First-principles data

monoclinic MnBr2Cl2 in C2/c
functional: r2SCAN+U+rVV10
energy above hull: 152 meV/atom
density: 3.26 g/cm³